compound	method	result
olivine-type BeAl2O4(100)/orthorhombic AlInN2(110) [wurtzite (10-10)] heterointerface	r²SCAN+rVV10 with HSE06 band edges	valence offset (film less substrate) -1.51 eV; conduction offset (film less substrate) 4.38 eV
MgS0.4375Te0.5625/CdS0.8125Se0.1875 on a (001) InP substrate	HSE06 + spin-orbit coupling	electron barrier from the first layer into the second -1.477 eV; hole barrier from the first layer into the second 0.740 eV; calculated first layer's gap 2.641 eV; calculated second layer's gap 1.905 eV